Simulation summary

formula	symmetry	functional	result
YBi3O6	R-3	HSE06	calculated direct band gap 3.62 eV; calculated Eg (with SOC) 3.21 eV
K2Si4O9	P63/m	HSE06	calculated direct band gap 6.99 eV